DFT-PBE predicts that trigonal CdZn5O6 (P3m1, no. 156) has a lattice constant a of 3.331 Å, a cell length c of 16.36 Å, a ρ_calc of 5.652 g/cm^3 and a mean distance to the closest neighbouring atom of 2.013 Å.